Calculated properties

According to optB88-vdW, Mg substituting for Ca in Ca2PtAl3 (R-3m) (25% Mg) has a density of states within about 0.4 eV of the Fermi level of 0.428 states/eV per atom.
According to GGA-PBEsol, the P_{S} defect in orthorhombic Pd3S (Cmcm) (x_P = 12.5%) has a density of states within about 0.4 eV of the Fermi level of 0.566 states/eV per atom.
At the optPBE-vdW level, the Si_{C} defect in hexagonal TiCr2AlC2 (P6_3/mmc) (1/16 substitution) shows a density of states within about 0.4 eV of the Fermi level of 0.730 states/eV per atom, a spin polarisation near the Fermi level of 19.40 %, a net spin moment of the cell of 14.03 μB and a largest spin moment on one atom of 1.189 μB.
According to r2SCAN+SOC, Sr2Au5Al5 (Pmmm) has a density of states within about 0.4 eV of the Fermi level of 0.361 states/eV per atom.
At the GGA-PBEsol level, PtPdV6Si3Ge (Pm) shows a density of states within about 0.4 eV of the Fermi level of 0.746 states/eV per atom and an energy of mixing from PtPdV6Si4 and PtPdV6Ge4 in the Pm structure of 5.258 meV/atom.
According to OFR2, cubic NbMnRuAl (F-43m) has a density of states within about 0.4 eV of the Fermi level of 0.798 states/eV per atom, a spin polarisation near the Fermi level of -72.46 % and a largest spin moment on one atom of 1.006 μB.
According to r²SCAN, the neutral v_{Mg} defect (next to 1 Ir, 3 Mg and 12 Zn) in monoclinic Mg3IrZn8 (Cm) (simulation box of 36 atoms) has a density of states within about 0.4 eV of the Fermi level of 0.201 states/eV per atom.
At the GGA-PBEsol level, Cu2ZnO4 (Fd-3m) shows a density of states within about 0.4 eV of the Fermi level of 0.547 states/eV per atom, a spin polarisation near the Fermi level of 16.98 % and a largest spin moment on one atom of 0.770 μB.
At the r²SCAN level, the F_{O} defect (site 7 of 8) in monoclinic CaLa3Ti4O12 (Pm) (1/24 substitution) shows a density of states within about 0.4 eV of the Fermi level of 0.429 states/eV per atom.
At the GGA-PBEsol level, the Cl_{C} defect (site 1 of 2) in monoclinic Hf4NbC2N3 (Cm) (1/6 substitution) shows a density of states within about 0.4 eV of the Fermi level of 0.333 states/eV per atom.
At the r2SCAN+SOC level, monoclinic Al5N4As (Cm) shows a density of states within about 0.4 eV of the Fermi level of 0.089 states/eV per atom.
According to r2SCAN+D3(BJ)-ATM, orthorhombic Mg2Pd3Cu3 (Pmmm) has a density of states within about 0.4 eV of the Fermi level of 0.234 states/eV per atom.
According to mBEEF, cubic Ir7Ga (Fm-3m) has a density of states within about 0.4 eV of the Fermi level of 0.758 states/eV per atom.
According to HISS, the Ag_{Pd} defect (site 3 of 3) in monoclinic Pd8SbP2 (C2/m) (x_Ag = 6.25%) has a density of states within about 0.4 eV of the Fermi level of 0.258 states/eV per atom.
At the vdW-DF2 level, tetragonal La2PdCu3As4 (P-4m2) shows a density of states within about 0.4 eV of the Fermi level of 0.336 states/eV per atom.
According to r2SCAN-L, the neutral v_{Ga} defect (site 4 of 5) in tetragonal Sr2MgGa7 (P-4m2) (simulation box of 30 atoms) has a density of states within about 0.4 eV of the Fermi level of 0.322 states/eV per atom.